First-principles data

Calculations on anglesite (PbSO4) in Pnma with G₀W₀@r2SCAN (with r2SCAN's spin-orbit coupling added) yield a calculated least direct gap by G0W0 with spin-orbit coupling of 6.36 eV and a calculated excess of the least direct gap over the band gap by G0W0 with spin-orbit coupling of 0.22 eV.
Calculations on tetragonal Ba1 Ge1 Li2 S4 in I-42m with G₀W₀@r2SCAN (with r2SCAN's spin-orbit coupling added) yield a calculated least direct gap by G0W0 with spin-orbit coupling of 4.07 eV and a calculated excess of the least direct gap over the band gap by G0W0 with spin-orbit coupling of 0.00 eV.